First-principles data

monoclinic Mo2SiGe3 (space group C2) | vdW-DF3-opt2 (remark: doubtful: it includes the strain energy of another functional's geometry) | E_f -0.12 eV/atom
monoclinic Ba2Sb2O5 (space group P21/c) | PBEsol | E_f -2.10 eV/atom
Mg2Ir2P (space group P4/mbm) | vdW-DF-cx (remark: doubtful: it includes the strain energy of another functional's geometry) | E_f -0.39 eV/atom
tetragonal Sc3GaAlN5 (space group I4mm) | SCAN | E_f -1.55 eV/atom
trigonal Zn2Si (space group P-3m1) | r2SCAN | E_f 0.28 eV/atom
monoclinic Cs2BaCd2O4 (space group C2/m) | MS1 | E_f -1.48 eV/atom
triclinic ZrTiS4Br3Cl (space group P1) | SevenNet-l3i5+D3(BJ) (machine-learned potential) | E_f -1.29 eV/atom
rhombohedral InAl5N4As2 (space group R3) | TM | E_f -0.66 eV/atom
Ti2ZrS5Se (space group P3m1) | rVV10 | E_f -1.45 eV/atom
YScF6 (space group Fm-3m) | PBEsol | E_f -4.05 eV/atom
cubic PbCl2 (plumbous chloride) (space group Fm-3m) | PET-OMat-S (machine-learned potential) | E_f -1.34 eV/atom [experimental value: PbCl2 (C23, Pnma): formation enthalpy -359.4 kJ/mol, or -1.242 eV/atom (298.15 K)]
triclinic NTe2O (space group P-1) | PBEsol+D3 (remark: doubtful: it includes the strain energy of another functional's geometry) | E_f 0.04 eV/atom
cubic Y6SnGeC2 (space group Fm-3m) | optB88-vdW | E_f -0.70 eV/atom
rhombohedral NaLiSn2Cl6 (space group R3) | PBEsol | E_f -1.37 eV/atom
trigonal CaCdO2 (space group P3121) | PBEsol | E_f -1.92 eV/atom
trigonal NaRhTe2 (space group P-3m1) | r2SCAN | E_f -0.71 eV/atom